{"formula": "ordered Nb2Sn0.5Si0.5C", "sg": "#187", "xc": "r2SCAN", "density of electronic states at ε_F [per eV per atom]": 0.51}
{"formula": "Co3 Ge1 Ti2", "sg": "#194", "xc": "r2SCAN", "density of electronic states at ε_F [per eV per atom]": 0.90}
{"formula": "Mn1 Mo1 Ni2 P4", "sg": "#25", "xc": "r2SCAN", "density of electronic states at ε_F [per eV per atom]": 0.28}
{"formula": "Ca1 Pd5 Si3", "sg": "#62", "xc": "r2SCAN", "density of electronic states at ε_F [per eV per atom]": 0.36}
{"formula": "Co1 Rh3", "sg": "#187", "xc": "r2SCAN", "density of electronic states at ε_F [per eV per atom]": 1.11}
{"formula": "ordered SrAu3Ge0.5Si0.5", "sg": "#59", "xc": "r2SCAN", "density of electronic states at ε_F [per eV per atom]": 0.39}
{"formula": "Hf1 Rh6 Ti5", "sg": "#71", "xc": "r2SCAN", "density of electronic states at ε_F [per eV per atom]": 0.78}
{"formula": "Y4Sc2Zn3C3", "sg": "C2/c", "xc": "r2SCAN", "density of electronic states at ε_F [per eV per atom]": 0.62}